Calculated properties

| Compound | Case | Theory | Remark | Areal density of contacts from the film's Ba to the electrode's Ru [per nm²] | Shortest length of contacts from the film's Ba to the electrode's Ru [Å] | Mean length of contacts from the film's Ba to the electrode's Ru [Å] | Areal density of contacts from the film's Ba to the electrode's Sr [per nm²] | Shortest length of contacts from the film's Ba to the electrode's Sr [Å] | Mean length of contacts from the film's Ba to the electrode's Sr [Å] |
|---|---|---|---|---|---|---|---|---|---|
| (001)-oriented SrRuO3/P4mm-BaTiO3/SrRuO3 heterostructure with RuO2-terminated electrodes under short-circuit boundary conditions | 17 cation planes thick, ending in BaO, cubic perovskite SrRuO3 strained to fit the film, abrupt single-domain model, with Sr in place of all the outermost cations at its top interface, polarized toward the top interface, at the interface that the polarization points away from | r²SCAN+rVV10 | not checked against measurements | 25.4 | 3.45 | 3.45 | 6.4 | 3.97 | 3.97 |
| a shorted capacitor of tetragonal (P4mm) PbTiO3 (001) between RuO2-ended SrRuO3(001) electrodes | 17 cation planes thick, ending in PbO, cubic perovskite SrRuO3 strained to fit the film, abrupt single-domain model, with Ba in place of all the outermost cations at its top interface, polarized away from the top interface, at the interface that the polarization points away from | r²SCAN+rVV10 | not checked against measurements | 26.6 | 3.50 | 3.50 | 6.6 | 4.20 | 4.20 |